- GaN, P_N-B_Ga, charge 0, Cs symmetry, local vibrational mode: the 6th highest of 7, in a phonon gap: r²SCAN (remark: its lab check passed, but had no case like this) harmonic vibrational frequency shift on substituting ¹⁰B for the defect's ¹¹B 4.0 1/cm
- MgO, Ti_Mg-B_Mg, charge +1, C1 symmetry, local vibrational mode: the highest of 4, mainly a stretch of O-B: r²SCAN (remark: its lab check passed, but had no case like this) harmonic vibrational frequency shift on substituting ¹⁰B for the defect's ¹¹B 42.9 1/cm, harmonic isotopic shift on replacing ¹⁶O with ¹⁸O at a site 1.39 Å from the defect's B -11.0 1/cm